1. Pd₃AsSe₂S₃ (P2₁2₁2₁, No. 19): r²SCAN volume per atom 19.4 Å³ per atom
2. Sc₈C₅F₃ (P-4m2, No. 115): r²SCAN volume per atom 12.7 Å³ per atom
3. dysprosium orthogallate (P6₃cm, No. 185): r²SCAN volume per atom 12.3 Å³ per atom
4. HfGe₂N₄ (P4₁22, No. 91): r²SCAN volume per atom 11.1 Å³ per atom